r²SCAN+rVV10 gives a free-standing (011) film of 8 cation layers cut from monoclinic (P21/c) Hf0.5Zr0.5O2 (Hf and Zr in alternate planes, with 2 H2O taken up on each face per 38 Å² cell) (remark: not checked against measurements; sensitive to the arrangement of H) a Δd_7,8/d_bulk (cation layers counted from the higher-vacuum-level face) of 1.0 %.
r²SCAN+rVV10 predicts that an unsupported (101) nanosheet comprising 8 cationic layers of orthorhombic Pca21-HfO2 (bulk P ∥ c, 1×2 cell, 1 × [F⁻(ads) on the +P face, substitutional F_O on the −P face] per 73 Å² cell) (remark: not checked against measurements) has a bulk-referenced out-of-plane strain between cation planes 7 and 8 (labeled from the face with positive bound polarization charge) of -10.9 %.